- Sr3Ti2RhO9 (space group P-3m1): r2SCAN lattice constant a 5.525 Å, lattice constant c 6.774 Å
- trigonal BaSi2 (space group P-3m1), Sc substituting for Ba, 25% Sc: r2SCAN lattice constant a 4.005 Å, lattice constant c 5.120 Å, mean distance from the doped site to its 6 nearest neighbours 3.079 Å, change in volume per atom -6.965 %
- Ag5In2Sn (space group Pmmm): r2SCAN lattice constant a 4.219 Å, lattice constant b 4.295 Å, lattice constant c 8.684 Å
- W3P (space group C2), substitutional sulfur on the phosphorus site, substitution level 1/8: r2SCAN lattice constant a 11.00 Å, lattice constant b 9.786 Å, lattice constant c 4.827 Å, mean distance from the doped site to its 8 nearest neighbours 2.474 Å, change in volume per atom -0.071 %
- HfGaAl (space group P4/nmm): r2SCAN lattice constant a 3.863 Å, lattice constant c 6.962 Å, density 8.796 g/cm³, mean distance to the nearest neighbour 2.702 Å, shortest distance between two atoms 2.697 Å
- Cu3InO6 (space group Cmmm), Zn substituting for Cu (4-fold site), 1 in 9: r2SCAN lattice constant a 6.903 Å, lattice constant b 9.693 Å, lattice constant c 3.128 Å, mean distance from the doped site to its 4 nearest neighbours 1.876 Å, change in volume per atom 0.577 %
- Cd5Zn2Te7 (space group R3m): r2SCAN lattice constant a 4.541 Å, lattice constant c 78.34 Å
- La2TiRh4Si3 (space group C222): r2SCAN lattice constant a 5.867 Å, lattice constant b 5.868 Å, lattice constant c 10.40 Å
- Ti2In5 (space group P4/mbm), substitutional cadmium on the indium site (site 2 of 2), substitution level 1/20: r2SCAN lattice constant a 10.04 Å, lattice constant c 2.983 Å, mean distance from the doped site to its 10 nearest neighbours 3.049 Å, change in volume per atom -0.094 %
- Li2HgSnTe4 (space group I-42m), substitutional cadmium on the mercury site, substitution level 1/4: r2SCAN lattice constant a 6.403 Å, lattice constant c 12.86 Å, mean distance from the doped site to its 4 nearest neighbours 2.860 Å, change in volume per atom -0.006 %
- Pb3Sn3Se2Te4 (space group C2/m), substitutional indium on the tin site (site 2 of 2), In doping level: 16.7%: r2SCAN (remark: doubtful: the cells may differ in a second way, such as a distortion that only some of them made, so their differences needn't come from the stated change) lattice constant a 19.57 Å, lattice constant b 4.522 Å, lattice constant c 8.966 Å, mean distance from the doped site to its 6 nearest neighbours 3.142 Å, change in volume per atom 0.867 %
- MgZn2Te3 (space group P2_1), substitutional calcium on the magnesium site, substitution level 1/4: r2SCAN lattice constant a 6.316 Å, lattice constant b 6.280 Å, lattice constant c 9.898 Å, mean distance from the doped site to its 4 nearest neighbours 2.977 Å, change in volume per atom 2.514 %